DFT results

Crystal & Space group & Theory & Result \\
\hline
FeGeSbO$_{6}$ & P4$_{2}$nm & r2SCAN+U & magnitude of the spin contribution to the iron magnetic moment in the presence of SOC 4.03 μB \\
PaSc$_{3}$Tl$_{3}$S$_{8}$ & R$\bar{3}$m & r2SCAN+rVV10 & magnitude of the spin contribution to the protactinium magnetic moment in the presence of SOC 0.70 μB \\
RuAu$_{2}$Br$_{6}$ & C2/c & r2SCAN+rVV10 & magnitude of the spin contribution to the ruthenium magnetic moment in the presence of SOC 1.09 μB \\
NpCdI$_{6}$ & P$\bar{3}$1m & r2SCAN+rVV10 & magnitude of the spin contribution to the neptunium magnetic moment in the presence of SOC 3.00 μB \\